First-principles data

Compound, Theory, Remark, Electron barrier [eV], Hole barrier [eV]
ScAu/3C-SiC(110) interface, r2SCAN with HSE06 band edges, this method failed its lab check, 0.74, 1.48
NbGe2/CdZnTe2(110) interface, r2SCAN with HSE06 band edges, this method failed a lab check: a barrier's change between two contacts on one III–V crystal; this method failed a lab check: a barrier's change between two nitrides or other such compounds on Si or Ge, 0.67, 0.81